Calculated properties

We ran DFT-LDA on substitutional Co on the Al site at the Σ7(321)[-111] symmetric tilt grain boundary in CsCl-type NiAl (3.26 solute atoms/nm²) and found that its magnetic moment of the Co solute is 0.94 μB. When Co migration by the vacancy mechanism in ScAl (Pm-3m) (on Sc's site, paired with a vacancy of Sc) is calculated with r2SCAN meta-GGA, the Bader charge of Co (in the lowest state) is -1.98 e, the magnetic moment of Co (in the lowest state) is 1.28 μB, the relaxation volume (in the lowest state) is -21.2 Å³ and the shortest Co-Al distance (in the lowest state) is 2.55 Å.